brezinaite (Cr3S4) (C2/m), (20-1) surface, ending in S over Cr
functional: r2SCAN meta-GGA
specific surface energy: 0.5 J/m2

Cs2LiVO4 (Cmc21), (010) surface, ending in Cs over Cs and O
functional: r2SCAN meta-GGA
specific surface energy: 0.2 J/m2

Cs₂PSe₅ (P-1), (101) surface, Cs-terminated, with 3 Se beneath
functional: r2SCAN+rVV10
specific surface energy: 0.2 J/m2

RhSiTe (P2₁/c), (100) surface, Te-terminated, with Rh beneath
functional: r2SCAN meta-GGA
specific surface energy: 0.7 J/m2

Cs₄B₉S₉ (P-1), (100) surface, Cs₃S-terminated, with S beneath
functional: r2SCAN meta-GGA
specific surface energy: 0.1 J/m2

Hg₂GeO₄ (Fddd), (111) surface, Hg-terminated, with O beneath
functional: r2SCAN meta-GGA
specific surface energy: 0.7 J/m2

FeAl₂F₉ (P-3m1), (01-11) surface, terminated by half a plane of F, with FeAl₂F₆ beneath
functional: r2SCAN+U
specific surface energy: 0.8 J/m2

YNi2P2 (I4/mmm), (103) surface, ending in Ni over P
functional: r2SCAN meta-GGA
specific surface energy: 1.1 J/m2

LaScC (Pmmn), (013) surface, La-terminated, with Sc and C beneath
functional: r2SCAN+rVV10
specific surface energy: 1.0 J/m2

SrIrO₄ (C2/c), (010) surface, SrO₂-terminated, with Ir beneath
functional: r2SCAN meta-GGA
specific surface energy: 0.6 J/m2

Gd₅Fe₂B₆ (R-3m), (0001) surface, terminated by half a plane of Gd, with 2 Gd beneath
functional: r2SCAN meta-GGA
specific surface energy: 0.9 J/m2

Ca2AlTaO6 (P21/c), (010) surface, ending in half a plane of O over half a plane of O, Ca, O, AlTa, O, Ca and 2 O
functional: r2SCAN meta-GGA
specific surface energy: 1.6 J/m2

PtGeSeS₂ (C2/m), (20-1) surface, Se-terminated, with Pt beneath
functional: r2SCAN+rVV10
specific surface energy: 0.2 J/m2

BaSe₃ (P-42₁m), (100) surface, Se-terminated, with BaSe beneath
functional: r2SCAN+rVV10
specific surface energy: 0.5 J/m2

Zr2NiPdCu2In2 (P-4m2), (001) surface, ending in half a plane of PdCu over ZrIn
functional: r2SCAN meta-GGA
specific surface energy: 1.8 J/m2

bcc Cs, (211) surface, terminated by half a plane of Cs, with Cs beneath
functional: r2SCAN meta-GGA
specific surface energy: 0.1 J/m2